HISS gives a (010)-oriented surface of B1 Ga2 P3 in No. 8 (film 5.4 angstroms in thickness) (remark: doubtful: the gap is so narrow that the bands may be crossed or inverted) a calculated energy band gap of 0.10 eV.
DFT (PBEsol) gives Ru3 Ta1 Ti2 in No. 65 a density of states N(E) averaged over approximately EF ± 0.2 eV of 0.640 states/eV per atom, a G_VRH of 105.7 GPa, a polycrystalline Young's modulus (Hill) of 277.7 GPa, a Voigt-Reuss-Hill Poisson ratio ν_VRH of 0.313, a longitudinal wave speed cL in a polycrystal of 5.944 km/s and a shear sound speed (polycrystalline) of 3.100 km/s.
DFT (PBEsol) predicts that ordered Zn0.75Hg0.25Se0.5Te0.5 in No. 38 has a formation energy of -0.41 eV atom⁻¹.
r²SCAN+SOC predicts that Hf substituting for Ca in CaMgSb in I4/mmm (1 in 18) (remark: doubtful: it includes the strain energy of another functional's geometry) has an energy of substitution of 2.09 eV.
DFT (PBEsol) predicts that the (10-10) surface of CoPt in P-3m1 (6.9 Å film) (remark: doubtful: the cells may differ in a second way, such as a distortion that only some of them made, so their differences needn't come from the stated change) has an average nearest-neighbour interatomic distance of 2.465 Å, a film thickness (nucleus to nucleus) of 4.950 Å and a shortest interatomic contact of 2.352 Å.
LDA+U gives Bi1 F5 Ni1 in No. 15 (remark: not the ground state) a calculated largest eigenvalue gap in the neighborhood of the Fermi level of 3.061 eV and a calculated gap between the highest occupied and lowest unoccupied levels of 3.061 eV.
DFT (PBEsol) predicts that a (010)-oriented surface of Bi1 Sc5 Te4 in No. 71 (film 11.7 angstroms in thickness) has a density of states N(E) averaged over approximately EF ± 0.2 eV of 0.684 states/eV per atom.
DFT (PBEsol) gives a Ga(Si) center in C2 Si1 Ti2 W1 in No. 194 (on 1 of 8 sublattice sites) an energy of substitution of -0.04 eV.
r²SCAN+D3(BJ) predicts that a neutral Te vacancy in Hg2TeBr3 in P21/c (24-atom cell, from the pure elements) has a formation enthalpy of 1.31 eV.
DFT (r2SCAN) predicts that Re substituting for Mo in TiTaWMo in F-43m (1 in 8) has an energy of substitution of -0.79 eV.
r²SCAN+rVV10 gives a V(As)× center (site 2 of 2) in As2 Cd1 in No. 33 (supercell of 24 atoms, under cadmium-rich conditions) a formation enthalpy of 1.98 eV.
MACE-MPA-0 (machine-learned potential) gives Al2 Cu1 Ni1 in No. 160 a G_VRH of 40.73 GPa, a polycrystalline Young's modulus (Hill) of 109.4 GPa, an elastic tensor component C11 of 155.2 GPa, an elastic tensor component C12 of 94.81 GPa, an elastic tensor component C13 of 81.55 GPa and an elastic tensor component C33 of 228.5 GPa.